r2SCAN+rVV10 gives an isolated slab with 6 metal-atom layers built from bulk ferroelectric Pca21 HfO2 in the (100) orientation (polar axis along c, 1×2 supercell, clean surfaces, 2 Gd substituting for Hf in the outermost cation layer, 1 O vacancy, both per 51 Å² supercell) (remark: not checked against measurements; the doped film is only metastable) an E_sol (from bixbyite Gd2O3, releasing m-HfO2) of -0.018 eV per Gd and a change in vacuum-level discontinuity on dopant incorporation (surface near the dopants minus remote surface) of -1.00 eV.

r2SCAN+rVV10 predicts that an isolated slab with 6 metal-atom layers built from bulk ferroelectric Pca21 Hf0.5Zr0.5O2 in the (001) orientation (polar axis c, Hf and Zr in alternate planes, 1×2 cell, with 2 × (OH⁻ added on the positive face and H⁺ added on the negative face), doped with 2 Gd for Hf and 1 O vacancy per 53 Å² cell, dopants in the middle layers) (remark: not checked against measurements; the doped film is only metastable) has an E_sol (from bixbyite Gd2O3, releasing m-HfO2) of 0.140 eV per Gd.

r2SCAN+rVV10 gives a free-standing (-111) slab of monoclinic (P21/c) ZrO2 with 6 cation layers (adsorbate-free, 2 Gd substituted for Zr and 1 O removed per 44 Å² cell, Gd at the film center) (remark: not checked against measurements) an E_sol (from bixbyite Gd2O3, releasing m-ZrO2) of 0.673 eV per Gd and a size of the change in the vacuum-level discontinuity caused by doping of 0.45 eV.